Simulation summary

[SCAN] CuRh2 [P-3m1], on the lattice of IrRh2: electronic DOS in a window of about ±0.2 eV centered on the Fermi energy = 1.148 states/eV per atom, mean magnitude of the group velocity on the Fermi surface = 3.848 10⁵ m/s
[r2SCAN+D3(BJ)] TiPt2S2Se4 [P3m1], (0001)-plane biaxial strain: -0.5%: electronic DOS in a window of about ±0.2 eV centered on the Fermi energy = 0.195 states/eV per atom, elastic strain energy = 0.535 meV atom⁻¹, half-trace of the in-plane stress tensor (compression negative) = -0.846 GPa
[WC] Li5Se [P-62m], lattice fixed to that of Ag5Se: electronic DOS in a window of about ±0.2 eV centered on the Fermi energy = 0.349 states/eV per atom
[BEEF-vdW] CaYRu2Si2 [P4mm]: electronic DOS in a window of about ±0.2 eV centered on the Fermi energy = 0.593 states/eV per atom
[r2SCAN] CaPdAuGa [R3m] (remark: doubtful: two programs disagree under PBEsol): electronic DOS in a window of about ±0.2 eV centered on the Fermi energy = 0.427 states/eV per atom, mean magnitude of the group velocity on the Fermi surface = 7.793 10⁵ m/s, polarization-averaged intraband plasma energy = 6.418 eV, free-carrier plasma energy in the ab plane = 7.341 eV, c-axis Drude plasma frequency = 3.972 eV, (ρλ)_avg over directions = 10.92 10⁻¹⁶ Ω m²
[LDA] VFeCoSi [F-43m], on the lattice of VFeCoGa: electronic DOS in a window of about ±0.2 eV centered on the Fermi energy = 0.638 states/eV per atom, mean magnitude of the group velocity on the Fermi surface = 1.840 10⁵ m/s, spin polarization P close to the Fermi level = 77.56 %, highest spin moment of any atom = 0.992 μB
[LDA] La3As2Se [Immm]: electronic DOS in a window of about ±0.2 eV centered on the Fermi energy = 0.328 states/eV per atom
[HSEsol+SOC] BaCaCu [P4/nmm]: electronic DOS in a window of about ±0.2 eV centered on the Fermi energy = 0.730 states/eV per atom
[PBEsol] Pb4HgTeSe4 [I4/m]: electronic DOS in a window of about ±0.2 eV centered on the Fermi energy = 0.185 states/eV per atom, Voigt–Reuss–Hill shear modulus = 16.50 GPa, Hill-averaged Young's modulus = 44.80 GPa, second-order elastic constant C11 = 85.41 GPa, second-order elastic constant C12 = 46.70 GPa, second-order elastic constant C13 = 21.55 GPa
[MS1] Cu2SnSb [R3m], on the lattice of Au2SnSb (remark: doubtful: a control may not isolate what it is meant to, or may not be quite as described): electronic DOS in a window of about ±0.2 eV centered on the Fermi energy = 0.469 states/eV per atom, mean magnitude of the group velocity on the Fermi surface = 6.768 10⁵ m/s
[r2SCAN] CaCuO2 [P4/mmm], +1.6% biaxial strain in the (110) plane, other dimensions held: electronic DOS in a window of about ±0.2 eV centered on the Fermi energy = 0.175 states/eV per atom, mean magnitude of the group velocity on the Fermi surface = 6.762 10⁵ m/s, polarization-averaged intraband plasma energy = 4.281 eV, (ρλ)_avg over directions = 18.93 10⁻¹⁶ Ω m², elastic strain energy = 5.748 meV atom⁻¹, half-trace of the in-plane stress tensor (compression negative) = 4.776 GPa
[r2SCAN+SOC] CaTiPt2Al [I-4m2]: electronic DOS in a window of about ±0.2 eV centered on the Fermi energy = 0.769 states/eV per atom
[HSE06] HfTaZn2 [P4/mmm]: electronic DOS in a window of about ±0.2 eV centered on the Fermi energy = 0.458 states/eV per atom, mean magnitude of the group velocity on the Fermi surface = 5.535 10⁵ m/s
[r2SCAN+SOC] ordered Ga2Se0.5Te2.5 [R-3m], lattice fixed to that of Sb4SeTe5: electronic DOS in a window of about ±0.2 eV centered on the Fermi energy = 0.513 states/eV per atom
[HSE06] TaW [Pmm2] (remark: doubtful: the average over energy may be far from the value at the Fermi level itself, and can even change the other way): electronic DOS in a window of about ±0.2 eV centered on the Fermi energy = 0.705 states/eV per atom
[r2SCAN] NbNi8 [I4/mmm]: electronic DOS in a window of about ±0.2 eV centered on the Fermi energy = 0.981 states/eV per atom, spin polarization P close to the Fermi level = -61.38 %, highest spin moment of any atom = 0.433 μB
[PBEsol] Hf3TaN [Pm-3m]: electronic DOS in a window of about ±0.2 eV centered on the Fermi energy = 0.565 states/eV per atom, Voigt–Reuss–Hill shear modulus = 103.9 GPa, Hill-averaged Young's modulus = 261.5 GPa, second-order elastic constant C11 = 297.3 GPa, second-order elastic constant C12 = 122.9 GPa, second-order elastic constant C44 = 116.7 GPa
[revTPSS] Ta2Ni [I4/mmm]: electronic DOS in a window of about ±0.2 eV centered on the Fermi energy = 0.970 states/eV per atom, mean magnitude of the group velocity on the Fermi surface = 3.802 10⁵ m/s
[HSEsol] Hf4CN2 [I-4m2]: electronic DOS in a window of about ±0.2 eV centered on the Fermi energy = 0.461 states/eV per atom
[sX-LDA] rock-salt NbC [Fm-3m]: electronic DOS in a window of about ±0.2 eV centered on the Fermi energy = 0.304 states/eV per atom, mean magnitude of the group velocity on the Fermi surface = 9.716 10⁵ m/s
[r2SCAN] SrPdSi [P63/mmc]: electronic DOS in a window of about ±0.2 eV centered on the Fermi energy = 0.893 states/eV per atom, polarization-averaged intraband plasma energy = 5.465 eV, free-carrier plasma energy in the ab plane = 6.572 eV, c-axis Drude plasma frequency = 1.789 eV, (ρλ)_avg over directions = 10.16 10⁻¹⁶ Ω m², in-plane ρλ product = 7.231 10⁻¹⁶ Ω m²
[SCAN] HfTiWSi6 [P2]: electronic DOS in a window of about ±0.2 eV centered on the Fermi energy = 0.239 states/eV per atom
[HSE06] W2IrCo [P4/mmm]: electronic DOS in a window of about ±0.2 eV centered on the Fermi energy = 0.329 states/eV per atom, mean magnitude of the group velocity on the Fermi surface = 8.960 10⁵ m/s, Voigt–Reuss–Hill shear modulus = 187.4 GPa, Hill-averaged Young's modulus = 475.2 GPa, second-order elastic constant C11 = 722.4 GPa, second-order elastic constant C12 = 102.0 GPa
[r2SCAN+SOC] Sc2AuZn [P4/mmm]: electronic DOS in a window of about ±0.2 eV centered on the Fermi energy = 0.441 states/eV per atom, mean magnitude of the group velocity on the Fermi surface = 4.176 10⁵ m/s
[r2SCAN+SOC] Ba2Au4ZnGaIn2 [C222], +2% biaxial strain parallel to (001), zero out-of-plane strain: electronic DOS in a window of about ±0.2 eV centered on the Fermi energy = 0.532 states/eV per atom, elastic strain energy = 8.030 meV atom⁻¹, half-trace of the in-plane stress tensor (compression negative) = 2.446 GPa
[r2SCAN] ReB2-type RuB2 [P63/mmc], +2% uniaxial strain along [0001], other dimensions held (remark: doubtful): electronic DOS in a window of about ±0.2 eV centered on the Fermi energy = 0.352 states/eV per atom
[optB86b-vdW] TiSnS3Se [Cm]: electronic DOS in a window of about ±0.2 eV centered on the Fermi energy = 0.214 states/eV per atom
[rMS-RPBEl] Sc2CH2 [P-3m1], +1% biaxial strain parallel to (0001), zero out-of-plane strain: electronic DOS in a window of about ±0.2 eV centered on the Fermi energy = 0.119 states/eV per atom, elastic strain energy = 1.667 meV atom⁻¹, half-trace of the in-plane stress tensor (compression negative) = 2.880 GPa
[r2SCAN] La2Pd2SiAs [P-6m2]: electronic DOS in a window of about ±0.2 eV centered on the Fermi energy = 0.489 states/eV per atom, polarization-averaged intraband plasma energy = 3.118 eV, free-carrier plasma energy in the ab plane = 3.784 eV, c-axis Drude plasma frequency = 0.733 eV, (ρλ)_avg over directions = 27.85 10⁻¹⁶ Ω m², in-plane ρλ product = 18.92 10⁻¹⁶ Ω m²
[r2SCAN] TiHf2CN2 [I4mm], on the lattice of TiNb2CN2: electronic DOS in a window of about ±0.2 eV centered on the Fermi energy = 0.284 states/eV per atom, polarization-averaged intraband plasma energy = 6.256 eV, free-carrier plasma energy in the ab plane = 6.806 eV, c-axis Drude plasma frequency = 4.977 eV, (ρλ)_avg over directions = 9.658 10⁻¹⁶ Ω m², in-plane ρλ product = 8.335 10⁻¹⁶ Ω m²
[r2SCAN+rVV10] V4SnN2O [P-6m2]: electronic DOS in a window of about ±0.2 eV centered on the Fermi energy = 0.800 states/eV per atom
[r2SCAN+rVV10] CoNi2Ga3 [P4/mmm], at 4 GPa: electronic DOS in a window of about ±0.2 eV centered on the Fermi energy = 0.464 states/eV per atom